Computed values

- Cu2Sb-type MnAlGe in P4/nmm, +2% biaxial strain in the (110) plane, other dimensions held: DFT-r2SCAN average nearest-neighbor distance 2.564 angstrom, shortest Al–X distance (X in the first shell) 2.547 angstrom, longest Al–neighbour distance in the first coordination sphere 2.785 angstrom